Calculations on Cu4MnCl6F [F-43m, No. 216] with r2SCAN+U yield a μ_0M_s of 0.17 T and a spin polarisation at the Fermi level of 100 %.
Calculations on KCuRe2O8 [P-3, No. 147] with r²SCAN yield a cell volume per atom of 16.2 Å^3/atom.
Calculations on RbK3Te2 [P-4m2, No. 115] with r2SCAN + spin-orbit coupling yield a valence-band spin-splitting energy of 0.00 meV and a SOC-induced conduction-band spin splitting of 0.00 meV.
With r2SCAN+U, we obtain for lammerite (copper arsenate) [P2_1/c, No. 14] a Neel temperature of 19 K, a mean-field transition temperature TMF of 38 K and a paramagnetic Curie–Weiss temperature of -43 K.
With r²SCAN, we obtain for Ta4Nb3Fe [P4/mmm, No. 123] a bulk modulus B of 188 GPa.
With r2SCAN+rVV10, we obtain for LaCuMgTe3 [P21/m] a centroid of the occupied Te 5s PDOS (E_VBM = 0) of -11.02 eV, a Te 5p PDOS per atom integrated over occupied states of 4.8 and a centroid of the occupied Te 5p PDOS (E_VBM = 0) of -2.59 eV.
With r²SCAN, we obtain for Ti4WZn3 [P4/mmm] a bulk modulus B of 131 GPa.
Calculations on CsH2Br3 [C2/c, No. 15] with r2SCAN+rVV10 yield a conduction-band effective mass of 0.38 m_e.
Calculations on BaTaO3 [Pm-3m, No. 221] with r²SCAN yield a principal component of the electric field gradient at the barium site of 0.00 ×10²¹ V/m², a principal component of the electric field gradient at the tantalum site of 0.00 ×10²¹ V/m², a principal component of the electric field gradient at the oxygen site of 1.49 ×10²¹ V/m², an EFG asymmetry parameter η at the O site of 0.00, a magnitude of CQ(O) of 0.923 MHz and a frequency of the uppermost O NQR line of 0.277 MHz.
With r2SCAN+rVV10, we obtain for CsCdCmTe3 [Cmcm, No. 63] an average Bader charge of Cs of 0.79 e, an average Bader charge of Cd of 0.48 e, an average QTAIM charge on Cm of 1.66 e and an average Bader charge of Te of -0.97 e.
Calculations on Na2TaPN4 [I-4, No. 82] with r²SCAN yield a cell volume per atom of 13.5 Å^3/atom.
Calculations on RbNaAl2Cl8 [R-3, No. 148] with r2SCAN+rVV10 yield an E(VB) − E(VB−1) of 0.00 eV.
Calculations on Pd3AuSn6 [R-3m, No. 166] with r²SCAN yield a Fermi-level DOS projected onto Pd 4d orbitals (per eV per Pd atom) of 0.18, a Fermi-level DOS projected onto Au 5d orbitals (per eV per Au atom) of 0.10, a Fermi-level DOS projected onto Sn 5s orbitals (per eV per Sn atom) of 0.087 and a Fermi-level DOS projected onto Sn 5p orbitals (per eV per Sn atom) of 0.33.
With r²SCAN, we obtain for RbTa3O6(SeO3)2 [P-3m1, No. 164] an energy above the hull (EAH) of 0.0 meV atom⁻¹, a cohesive energy of 5.85 eV atom⁻¹, a density of 5.93 g/cc and a formation energy per atom including spin-orbit coupling of -2.309 eV atom⁻¹.
With r²SCAN, we obtain for Ni3ZnGa3 [Ia-3d, No. 230] a Fermi-level DOS projected onto Ni 3d orbitals (per eV per Ni atom) of 0.41, a Fermi-level DOS projected onto Zn 3d orbitals (per eV per Zn atom) of 0.009, a Fermi-level DOS projected onto Ga 4s orbitals (per eV per Ga atom) of 0.034 and a Fermi-level DOS projected onto Ga 4p orbitals (per eV per Ga atom) of 0.25.
Calculations on LaY2SnC [P4/mmm] with r²SCAN yield a cell volume per atom of 25.2 Å^3/atom.
Calculations on HgIn2UI6 [P1, No. 1] with HSE06 yield a magnitude of the largest U magnetic moment within atomic spheres of 2.03 Bohr magnetons.
With r2SCAN+rVV10, we obtain for (NO)(BrOF4) [Pnma, No. 62] a hole effective mass along the c axis of 6.0 m_e, a b-axis hole effective mass of 9.5 m_e and a mh* (∥ a) of 14 m_e.
Calculations on K2Au2P2Se6 [C2/m, No. 12] with r2SCAN+rVV10 yield a me* (DOS) of 0.62 m_e, an effective conduction band density of states (300 K) of 1.2e+19 cm⁻³, an energy of the next conduction band above the lowest one of 0.49 eV, a hole effective mass mp* of 0.94 m_e, a hole DOS mass mdh of 1.9 m_e and a hole effective density of states (Nv) at room temperature of 6.4e+19 cm⁻³.
Calculations on CsRbNpBr6 [P-31c, No. 163] with r2SCAN+rVV10 yield a local magnetic moment on Np of 2.97 Bohr magnetons.
With r2SCAN+rVV10, we obtain for Rb3Mn2Se4 [C2/c] a net magnetic moment μ of 0.00 μ_B/atom.
Calculations on Sc3Zr2S8 [C2/m, No. 12] with r²SCAN yield an imaginary dielectric function ε2 (interband only) at 0.5 eV of 2.2, an imaginary dielectric function ε2 (interband only) at 0.75 eV of 4.8, an imaginary dielectric function ε2 (interband only) at 1 eV of 4.7, an imaginary dielectric function ε2 (interband only) at 1.25 eV of 2.2, an imaginary dielectric function ε2 (interband only) at 1.5 eV of 1.8 and an imaginary dielectric function ε2 (interband only) at 2 eV of 1.7.
Calculations on C8H22N8NiO10 [P-1, No. 2] with r2SCAN+rVV10 yield a stiffness coefficient c45 of 2.8 GPa, a stiffness coefficient c46 of -3.4 GPa and a stiffness coefficient c56 of -4.3 GPa.
Calculations on C30H24CuN6O10S2 [P-1] with HSE06 yield a computed smallest valence-to-conduction band separation at the same k-point of 2.14 eV.